Computed values

With LAK on r²SCAN geometries, we obtain for an In atom (bonded to 6 O; 3.05 Å from the defect) at interstitial H (charge -1; as a hydroxyl; nearest metals Ga at 2.7 Å, In at 2.8 Å, In at 2.8 Å, Zn at 2.9 Å and In at 2.9 Å) in glassy InGaZnO4 (remark: such values missed their lab check, which had only other elements; a learned potential made the glass; it may ionize in a larger cell; metals trap two of the electrons, and in HSE06 such forms are almost never as stable as charge +1; the sign means little, as η is near 1) a ¹¹⁵In quadrupole coupling C_Q (eQV_zz/h) of 164 MHz.